## gas-phase reaction W(C6H6)2 → W(C6H6) + C6H6
a collision-limit estimate on CCSD(T)//PBE0-D3(BJ) results
remark: not checked against measurements; a ground state's spin is unsure
log10 of the upper-bound first-order rate constant (s⁻¹) in the high-pressure limit at 200 °C: -24.4
log10 of the upper-bound first-order rate constant (s⁻¹) in the high-pressure limit at 300 °C: -16.7
log10 of the upper-bound first-order rate constant (s⁻¹) in the high-pressure limit at 400 °C: -11.3

## a-InGaZnO (In:Ga:Zn = 5:1:6), O atom (bonded to 1 In, 1 Ga and 2 Zn; 2.87 Å from the defect) at interstitial H (charge -1; as H on metal; nearest metals Zn at 1.6 Å, In at 2.0 Å, Zn at 3.0 Å, Ga at 3.1 Å and Zn at 3.2 Å)
r²SCAN results
remark: such values missed their lab check; a learned potential made the glass; usually not the lowest form at this charge
¹⁷O C_Q: 2.83 MHz
quadrupolar asymmetry parameter η$_{Q}$: 0.47

## reaction Ir(EtCp)(chd)(g) + 13 NH3(g) → Ir(s) + 13 HCN(g) + 43/2 H2(g), chd: 1,3-cyclohexadiene
optB88-vdW//rev-vdW-DF2 results
remark: this method missed its lab check, putting depositions too far uphill
reaction energy from total electronic energies: 26.07 eV
reaction free energy ΔG(T = 200 °C, p$_{i}$ = 1 bar for each gas): 7.83 eV
reaction free energy ΔG(T = 300 °C, p$_{i}$ = 1 bar for each gas): 5.07 eV
reaction free energy ΔG(T = 400 °C, p$_{i}$ = 1 bar for each gas): 2.25 eV

## amorphous SiO$_{2}$ surface bearing 4.1 OH groups per nm², reaction O-H* + Zr(NMe2)4 → O-Zr(NMe2)3* + HNMe2 (Zr(NMe2)4 = tetrakis(dimethylamido)zirconium) at a full inhibitor layer of bis(dimethylamino)dimethylsilane (bound by SiMe2(NMe2)2 + H* → SiC4H12N* + C2H7N; 2.1 per nm²), less one molecule per cell,, lateral cell area: 1.45 nm²
r²SCAN+rVV10 results
remark: not checked against measurements; one patch of a glass that a learned potential made; the reference layer relaxed to a lower form; the slab has a lower form
ΔE, separated reactants → adsorbed products: -2.10 eV
ΔE, separated reactants → separated products: -1.34 eV

## adsorbate-free Cu$_{2}$O(111), ordered monolayer of the sulfonic acid C4H10O3S (R-SO3H → RSO3* + H*, R = butyl, H* on a surface anion), Γ = 3.23 molecules nm⁻², 1/cell
rev-vdW-DF2 results
remark: this kind of calculation missed its lab check; a non-stoichiometric surface may be more stable; includes a rearrangement of the surface
coating thickness t (highest atom of the surface before coating to highest atom of the monolayer, H ignored): 5.3 Å

## the reaction Al(Me-amd)I* → Al(Me-amd)* + I* on Al/Ir-terminated IrAl(110), Me-amd: N,N'-dimethylacetamidinate
rev-vdW-DF2 results
remark: this method puts whole depositions too far uphill
surface reaction energy ΔE, each adsorbate in its own cell: -0.31 eV

## AlN (P63mc), ordered alloy with B on 1 of 8 Al sites, wurtzite structure, neutral Al7BN8 cell of symmetry P3m1, in tension along [0001], other stresses relaxed
r²SCAN results
true stress in tension at 8.8% strain: 27.8 GPa

## wurtzite GaN co-doped with Ca (25% of cation sites) and Ge (25% of cation sites), fully relaxed, single Ga$_{24}$Ca$_{12}$Ge$_{12}$N$_{48}$ SQS, single domain
r²SCAN+rVV10 results
remark: not checked against measurements
piezoelectric constant e$_{33}$: 1.12 C/m2
piezoelectric constant e$_{31}$: -0.45 C/m2
piezoelectric constant e$_{15}$: -0.24 C/m2
e$_{31}$,f: -0.92 C/m2